Computed values

Task: estimate the HSE06 result for Ti substituting for Sc in thortveitite-type Sc2Ge2O7 (C2/m) (1 in 6).
Answer: net spin magnetic moment per cell 1 Bohr magnetons and largest local spin magnetic moment μ_spin 0.731 Bohr magnetons

Task: estimate the PBEsol result for the (110) surface of anatase HfO2 (I41/amd) (7.0 Å film).
Answer: E_vac − E_VBM 5.93 eV

Q: What does r2SCAN+D3(BJ) give for a sheet of nickel selenide (R3̄m, rhombohedral) (3 layers)?
A: The calculated E_g is 0.00 eV.

Q: What does HSE06 give for a neutral Li interstitial (Liᵢ) in As₂GaIn₅N₄ (Cm, monoclinic) (24-atom cell)?
A: The electronic DOS in a window of about ±0.4 eV centered on the Fermi energy is 0.081 states/eV per atom.

Q: What does LDA give for a neutral Ga-on-Te antisite defect (GaTe) (site 3 of 3) in GaSbTe₃ (P1̄, triclinic) (30-atom cell)?
A: The calculated largest gap near E_F is 0.252 eV and the calculated energy gap between occupied and unoccupied states is 0.000 eV.

Task: estimate the PBEsol result for S substituting for Se (next to 3 Cr and 1 Mn) in AgCr4MnSe8 (I-4m2) (1 in 16).
Answer: electronic DOS in a window of about ±0.4 eV centered on the Fermi energy 0.281 states/eV per atom, spin polarisation in the vicinity of the Fermi level 88.07 %, net spin magnetic moment per cell 32 Bohr magnetons and largest local spin magnetic moment μ_spin 3.989 Bohr magnetons

Task: estimate the MACE-MPA-0 (machine-learned potential) result for CoNi₂Sr (R3̄m, rhombohedral).
Answer: V/N 19.1 Å^3/atom

Q: What does r2SCAN give for a Fe atom occupying a Ti lattice site (FeTi) (12-fold site) in Se₄Ti₅ (I4/m, tetragonal) (1 in 15)?
A: The energy of substitution is 0.81 eV.

Task: estimate the r2SCAN+rVV10 result for In₂N₂ScY₅ (I4/mmm, tetragonal).
Answer: calculated E_g 0.00 eV

Q: What does PET-OMat-S+D3(BJ) (machine-learned potential) give for a neutral Mo monovacancy (VMo) (next to 3 S and 3 Se) in Mo₂S₃Se₃W (P3m1, trigonal) (36-atom cell, from the pure elements)?
A: The defect formation energy is 5.44 eV.

Q: What does r2SCAN give for an AgMg₂Y₃(110) slab (P4/mmm, tetragonal) (7.8 Å film)?
A: The electronic DOS in a window of about ±0.2 eV centered on the Fermi energy is 1.117 states/eV per atom.

Task: estimate the HSE06 result for a Ge atom occupying a Si lattice site (GeSi) (site 1 of 2) in diplatinum silicide (P6̄2m, hexagonal) (5.56% Ge).
Answer: electronic DOS in a window of about ±0.4 eV centered on the Fermi energy 0.154 states/eV per atom